| compound | symmetry | theory | formation energy per atom [eV/atom] |
|---|---|---|---|
| O9 P2 Si1 V1 | No. 130 | r2SCAN+U | -2.61 |